First-principles data

crystal & case & functional & mean electron mass [m_e] \\
\hline
cubic caesium antimonide & uniaxial strain ∥ [110]: +2.4%, transverse dimensions constant & DFT-PBE & 0.17 \\